First-principles data

When the reaction H2S(g) → SH* + H* (dissociative adsorption; SH goes to the Ga atom and H to the P atom) at the two atoms of one dimer (bare Ga and bare P) on clean GaP(001)-2×4 mixed-dimer model (2.36 nm² cell) is calculated with transition-state theory on rev-vdW-DF2//r2SCAN+rVV10 (remark: r2SCAN+rVV10 missed its lab check on barriers), the log10 of the pseudo-first-order rate constant (s⁻¹) for reaction of a free site with the gas at 1 Torr and 400 °C is 4.0, the log10 of the pseudo-first-order rate constant (s⁻¹) for reaction of a free site with the gas at 1 Torr and 550 °C is 3.8, the log10 of the pseudo-first-order rate constant (s⁻¹) for reaction of a free site with the gas at 1 Torr and 700 °C is 3.7, the log10(kf/s⁻¹) at 400 °C starting from the adsorbed pre-reaction complex is 10.6, the log10(kf/s⁻¹) at 550 °C starting from the adsorbed pre-reaction complex is 10.9 and the log10(kf/s⁻¹) at 700 °C starting from the adsorbed pre-reaction complex is 11.1.
When the reaction N-GaCl2* + NH3 → N-GaCl(NH2)* + HCl (co-reactant's ligand exchange; following N-H* + GaCl3 → N-GaCl2* + HCl; the grafted Ga is bonded to one N and one NH2 of the surface) on NH2/H-terminated GaN(10-10) (one NH2 per surface Ga, one H per surface N) (0.99 nm² cell) is calculated with transition-state theory on r2SCAN+rVV10 (remark: this method missed its lab check on barriers; a higher saddle may lie on the way; the products lie above the transition state), the log10 of the pseudo-first-order rate constant (s⁻¹) for reaction of a free site with the gas at 1 Torr and 100 °C is -2.9, the log10 of the pseudo-first-order rate constant (s⁻¹) for reaction of a free site with the gas at 1 Torr and 200 °C is -2.0, the log10 of the pseudo-first-order rate constant (s⁻¹) for reaction of a free site with the gas at 1 Torr and 300 °C is -1.3, the log10 of the pseudo-first-order rate constant (s⁻¹) for reaction of a free site with the gas at 1 Torr and 400 °C is -0.8, the log10(kf/s⁻¹) at 100 °C starting from the adsorbed pre-reaction complex is 1.3 and the log10(kf/s⁻¹) at 200 °C starting from the adsorbed pre-reaction complex is 3.4.
When the etch step (*Ge)2(*GeH)Si(OH) + H2O(g) → (*Ge)2Si(OH)2 + *GeH2 (H2O breaking the Si-Ge dimer bond) on Si0.5Ge0.5(100), with OH on each dimer's Si and H on its Ge, on alternate sides of the row (at the Si that starts bonded to O at 1.66, Ge at 2.39, Ge at 2.39 and Ge at 2.46 Å, whose 2.46 Å bond breaks, 1.22 nm² cell) is calculated with transition-state theory on r2SCAN+rVV10 (remark: this method missed its lab check on barriers; one random arrangement of the alloy), the log₁₀[r(1 Torr, 25 °C)/s⁻¹] for reaction from the gas phase (r per free site) is -10.0, the log₁₀[r(1 Torr, 250 °C)/s⁻¹] for reaction from the gas phase (r per free site) is -4.8, the log₁₀[r(1 Torr, 600 °C)/s⁻¹] for reaction from the gas phase (r per free site) is -1.9, the log₁₀[k(25 °C)/s⁻¹] for reaction from the adsorbed complex is -8.5, the log₁₀[k(250 °C)/s⁻¹] for reaction from the adsorbed complex is 0.5 and the log₁₀[k(600 °C)/s⁻¹] for reaction from the adsorbed complex is 5.3.
When the reaction GeH4(g) + NH2* → NH(GeH3)* + H2(g) (exchange with a surface group; the two bonds swap partners) at a surface In atom on otherwise H-covered InN(0001) (H on three top atoms in four, a neighbouring In bears H, 1.30 nm² cell) is calculated with transition-state theory on ωB97M-V//r2SCAN+rVV10 (remark: not checked against measurements; a lower path may exist; the saddle may be that of another motion; the surface rearranged as it relaxed), the log10 of the gas-surface reaction rate in s⁻¹ per free site at a reactant gas pressure of 1 Torr and 400 °C is 0.0, the log10 of the gas-surface reaction rate in s⁻¹ per free site at a reactant gas pressure of 1 Torr and 550 °C is 0.8, the log10 of the gas-surface reaction rate in s⁻¹ per free site at a reactant gas pressure of 1 Torr and 700 °C is 1.4, the log10(k/s⁻¹) from an intermediate at 400 °C is 2.6, the log10(k/s⁻¹) from an intermediate at 550 °C is 4.6 and the log10(k/s⁻¹) from an intermediate at 700 °C is 6.0.
When the reaction O-H* + Si2Cl6 → O-Si(SiCl3)Cl2* + HCl (first ligand exchange; SiCl3 = trichlorosilyl) on GaAs(110) with OH on every surface Ga and H on every surface As, one per atom (1.35 nm² cell) is calculated with transition-state theory on RPBE//r2SCAN+rVV10 (remark: r2SCAN+rVV10 missed its lab check on barriers; a lower path may exist), the log10 of the gas-surface reaction rate in s⁻¹ per free site at a reactant gas pressure of 1 Torr and 100 °C is -13.3, the log10 of the gas-surface reaction rate in s⁻¹ per free site at a reactant gas pressure of 1 Torr and 200 °C is -10.7, the log10 of the gas-surface reaction rate in s⁻¹ per free site at a reactant gas pressure of 1 Torr and 300 °C is -9.0 and the log10 of the gas-surface reaction rate in s⁻¹ per free site at a reactant gas pressure of 1 Torr and 400 °C is -7.8.
We ran transition-state theory on r2SCAN+rVV10 on the ligand transfer F* + BI3 → I* + BFI2, which hands I to a top Al atom (originally bonded to 3 O and 3 F) on fluorinated α-phase Al2O3(0001) with 15.3 F per square nanometre (1.37 nm² cell) (remark: this method missed its lab check on barriers; a surface atom is also pulled from its site) and found that its log10 of the rate of passing over the activation barrier in s⁻¹ per available site, gas reactant at 1 Torr, 150 °C is -30.0, its log10 of the rate of passing over the activation barrier in s⁻¹ per available site, gas reactant at 1 Torr, 250 °C is -24.1, its log10 of the rate of passing over the activation barrier in s⁻¹ per available site, gas reactant at 1 Torr, 350 °C is -20.0, its log10 of the rate coefficient in s⁻¹ for crossing the activation barrier from the adsorbed state, 150 °C is -21.7, its log10 of the rate coefficient in s⁻¹ for crossing the activation barrier from the adsorbed state, 250 °C is -15.1 and its log10 of the rate coefficient in s⁻¹ for crossing the activation barrier from the adsorbed state, 350 °C is -10.6.
When the reaction H2 → H* + H* (dissociative adsorption) on bare Al(111) facet (1.10 nm² cell) is calculated with transition-state theory on rev-vdW-DF2//r2SCAN+rVV10 (remark: r2SCAN+rVV10 missed its lab check on barriers), the log10 of the gas-surface reaction rate in s⁻¹ per free site at a reactant gas pressure of 1 Torr and 100 °C is -8.4, the log10 of the gas-surface reaction rate in s⁻¹ per free site at a reactant gas pressure of 1 Torr and 200 °C is -5.8, the log10 of the gas-surface reaction rate in s⁻¹ per free site at a reactant gas pressure of 1 Torr and 300 °C is -4.0 and the log10 of the gas-surface reaction rate in s⁻¹ per free site at a reactant gas pressure of 1 Torr and 400 °C is -2.7.
When the etch step (*N)3Si(NH2) + HCl(g) → (*N)3SiCl + NH3(g) (HCl replacing NH2) on β-Si3N4(10-10) slab capped with 4.5 NH2/nm² and 4.5 NH/nm² (1.32 nm² cell) is calculated with transition-state theory on HSE06-D3(BJ)//r2SCAN+rVV10 with a ωB97M-V cluster correction (remark: r2SCAN+rVV10 missed its lab check on barriers; a higher saddle may lie on the way; a lower path may exist; the saddle covers only a later part of the step), the log₁₀[r(1 Torr, 600 °C)/s⁻¹] for reaction from the gas phase (r per free site) is 1.5.